Within r²SCAN, a (100) surface slab of Mg4PdAl (thickness ~10 Å, Ag replacing the outermost Mg atoms) is found to have a computed bandgap energy of 0.00 eV.
Lu replacing La in La2Y2Zr3O12 [R-3, #148] (1 of 4 replaced) was studied in PBEsol, where its substitution energy E_sub equals 0.15 eV.
Within PBEsol, a neutral I vacancy (site 2 of 2) in GaI2 [C2] (48-atom cell) is found to have a net magnetic moment of the simulation cell (spin only) of 1 μB and a largest single-site spin moment (m_max) of 0.264 μB.
Within r²SCAN, a neutral Ag antisite on the Zn site in MgAg3ZnGa [P21/m, #11] (36 atoms per supercell) is found to have an electronic DOS in a window of about ±0.4 eV centered on the Fermi energy of 0.249 states/eV per atom.
The (0 1 0) surface plane of HfRuSi [Pnma, #62] (slab thickness = 8.1 Å) was studied in HSEsol, where its electronic DOS in a window of about ±0.2 eV centered on the Fermi energy equals 0.500 states/eV per atom.
Within r2SCAN+D3(BJ), P replacing S (6-fold site) in ikunolite (Bi4S3) [R-3m, #166] (1 of 12 replaced) is found to have an electronic DOS in a window of about ±0.4 eV centered on the Fermi energy of 0.150 states/eV per atom.
Within SOGGA, IrPTe [Pmn21, #31] is found to have an incompressibility of 172 GPa.
The (1 0 0) surface plane of SrZn2InGa [I4mm, #107] (slab thickness = 6.6 Å) was studied in BEEF-vdW (remark: doubtful), where its electronic DOS in a window of about ±0.2 eV centered on the Fermi energy equals 0.519 states/eV per atom.
Ti replacing Nb in 1T-niobium ditelluride (1 of 9 replaced) was studied in r2SCAN+SOC, where its electronic DOS in a window of about ±0.4 eV centered on the Fermi energy equals 0.585 states/eV per atom.
W replacing Pu in NaCl-type plutonium monobismuthide (1 of 16 replaced) was studied in LDA (remark: doubtful), where its net magnetic moment of the simulation cell (spin only) equals 78.19 μB.
Within MACE-MPA-0 (machine-learned potential), a neutral Bi-on-Pd antisite (site 1 of 3) in Pd8In2Bi [P4/mmm] (33-atom cell, from the pure elements) is found to have a formation energy of 0.55 eV.
Within SOGGA11, Zr3S2Se4 [R3] is found to have a harmonic mean of the directional hole effective masses of 0.317 m_0.
Within r²SCAN, the (1 1 0) surface plane of Fe5PtPdNi3 [P4mm, #99] (slab thickness = 7.3 Å) is found to have a magnetization M of 1.79 μB/atom.
A neutral Pb vacancy (site 2 of 3) in Pb5SnTe6 [P2/m] (24-atom cell, from the pure elements) was studied in vdW-DF-C09 (remark: doubtful: it includes the strain energy of another functional's geometry), where its formation energy equals 2.15 eV.
Within r²SCAN, the (0 1 0) surface plane of Mg2Au3Cu [Cmmm, #65] (slab thickness = 6.7 Å) is found to have a surface energy σ of 0.97 J m-2.
Within LDA, a neutral Nb interstitial in YNbO4 [P2/c] (24-atom cell, from the pure elements) (remark: doubtful: it includes the strain energy of another functional's geometry) is found to have a formation energy of 2.05 eV.
Li4Hf3TiRh4Pb4 [P-43m, #215] was studied in EV93 (remark: doubtful), where its ε_∞ (isotropic average) equals 20.00 and its polarization-averaged long-wavelength refractive index equals 4.473.
Cd2Zn3HgS3Se3 [Cm, #8] was studied in PBEsol, where its enthalpy of formation equals -0.58 eV per atom.
The (1 0 1) surface plane of Sr2BiF2 [I4/mmm, #139] (slab thickness = 3.9 Å) was studied in r²SCAN, where its surface energy σ equals 0.59 J m-2.
Within r2SCAN+D3(BJ), CaCdV2O7 [C2, #5] is found to have a cell volume per atom of 14.2 Å^3/atom.
ZrTiSe4 [P2/m, #10] was studied in MS-B86bl, where its electronic DOS in a window of about ±0.4 eV centered on the Fermi energy equals 0.182 states/eV per atom.
Within r²SCAN, InAl2Ga2Sb5 [Imm2, #44] is found to have a harmonic mean of the directional hole effective masses of 0.120 m_0, a median photon energy of the optical transitions of 3.538 eV and an E_mix (ref. InAl4Sb5 and InGa4Sb5, both Imm2) of 3.201 meV per atom.
The (11-20) surface plane of CrMoCN [P3m1, #156] (slab thickness = 5.6 Å) was studied in r²SCAN, where its surface energy σ equals 2.93 J m-2.
The (010) surface of Mg2CdHgSe4 [Cm] (8.6 Å film) was studied in PET-OMat-S (machine-learned potential), where its surface energy σ equals 0.30 J m-2.
Ti6AlCdP [P-62c, #190] was studied in PBEsol, where its electronic DOS in a window of about ±0.4 eV centered on the Fermi energy equals 1.170 states/eV per atom and its E_mix (ref. Ti6Cd2P and Ti6Al2P, both P-62m) equals 11.69 meV per atom.
Within r²SCAN, the (0 0 1) surface plane of Ni3Si4 [C2/m, #12] (slab thickness = 13.5 Å) is found to have an electronic DOS in a window of about ±0.2 eV centered on the Fermi energy of 0.306 states/eV per atom.
Sc2AsSb [P4/mmm, #123] was studied in PET-OMat-S (machine-learned potential), where its elastic stiffness coefficient c44 equals 26.67 GPa, its Hill-averaged Poisson ratio equals 0.268, its longitudinal wave speed c_L in a polycrystal equals 4.942 km s⁻¹, its transverse wave speed c_T in a polycrystalline solid equals 2.782 km s⁻¹ and its Debye temperature from elastic wave velocities equals 323.1 K.
The (0 1 0) surface plane of Cs2BaI4 [C2/m, #12] (slab thickness = 12.7 Å) was studied in r2SCAN+D4, where its electron affinity χ equals 2.00 eV.
Pb replacing Fe (site 2 of 2) in 6H-BaFeO3 (1 of 6 replaced) was studied in r²SCAN, where its cell parameter a equals 5.707 angstrom, its c-axis lattice parameter equals 14.12 angstrom, its average bond length at the dopant site (6 nearest neighbors) equals 2.156 angstrom and its atomic volume change ΔΩ/Ω_0 equals 6.377 %.
The (1 0 0) surface plane of α-NbPt3 (slab thickness = 6.8 Å) was studied in r2SCAN+SOC, where its surface energy σ equals 1.93 J m-2.
TaW3Se8 [P-6m2, #187] was studied in GFN1-xTB (tight binding), where its electronic DOS in a window of about ±0.4 eV centered on the Fermi energy equals 0.322 states/eV per atom.
Within SevenNet-0 (machine-learned potential), Co replacing Ni in FeNiSe4 [C2/m, #12] (1 of 6 replaced) (remark: doubtful: it includes the strain energy of another functional's geometry) is found to have a substitution energy E_sub of 0.07 eV.